DFT (PBEsol) predicts that PbSnSeTe (No. 160) has a formation energy from the elements of -0.4 eV per atom.